First-principles data

HSE06 + spin-orbit coupling gives electrons in Ba5Sn3 [I4/mcm] a (PF/τ)_max (300 K) of 5.0 ×10¹⁰ W/(m K² s), a (PF/τ)_max (600 K) of 9.6 ×10¹⁰ W/(m K² s) and a (PF/τ)_max (900 K) of 10 ×10¹⁰ W/(m K² s).
r²SCAN + spin-orbit coupling predicts that CB electrons in BeZn4S5 [I-4m2, no. 119] has a (PF/τ)_max (300 K) of 2.5 ×10¹⁰ W/(m K² s), a (PF/τ)_max (600 K) of 9.6 ×10¹⁰ W/(m K² s) and a (PF/τ)_max (900 K) of 21 ×10¹⁰ W/(m K² s).
r²SCAN + spin-orbit coupling gives electrons in CaHfS3 [Pnma] a (PF/τ)_max (300 K) of 22 ×10¹⁰ W/(m K² s), a (PF/τ)_max (600 K) of 49 ×10¹⁰ W/(m K² s) and a (PF/τ)_max (900 K) of 70 ×10¹⁰ W/(m K² s).
r²SCAN + spin-orbit coupling predicts that holes in Cd2P3Cl [C2/c, no. 15] has a (PF/τ)_max (300 K) of 5.9 ×10¹⁰ W/(m K² s), a (PF/τ)_max (600 K) of 18 ×10¹⁰ W/(m K² s) and a (PF/τ)_max (900 K) of 29 ×10¹⁰ W/(m K² s).
HSE06 + spin-orbit coupling predicts that holes in BiSbO3 [Pnnm, no. 58] has a (PF/τ)_max (300 K) of 28 ×10¹⁰ W/(m K² s), a (PF/τ)_max (600 K) of 51 ×10¹⁰ W/(m K² s) and a (PF/τ)_max (900 K) of 59 ×10¹⁰ W/(m K² s).
HSE06 + spin-orbit coupling gives CB electrons in IrScSi [Pnma, no. 62] a (PF/τ)_max (300 K) of 5.0 ×10¹⁰ W/(m K² s), a (PF/τ)_max (600 K) of 12 ×10¹⁰ W/(m K² s) and a (PF/τ)_max (900 K) of 16 ×10¹⁰ W/(m K² s).
HSE06 + spin-orbit coupling gives electrons in CuHg2AlTe4 [Pmn21] a (PF/τ)_max (300 K) of 3.2 ×10¹⁰ W/(m K² s), a (PF/τ)_max (600 K) of 12 ×10¹⁰ W/(m K² s) and a (PF/τ)_max (900 K) of 24 ×10¹⁰ W/(m K² s).
HSE06 + spin-orbit coupling gives holes in ilmenite-type magnesium metagermanate [R-3, no. 148] a (PF/τ)_max (300 K) of 28 ×10¹⁰ W/(m K² s), a (PF/τ)_max (600 K) of 43 ×10¹⁰ W/(m K² s) and a (PF/τ)_max (900 K) of 44 ×10¹⁰ W/(m K² s).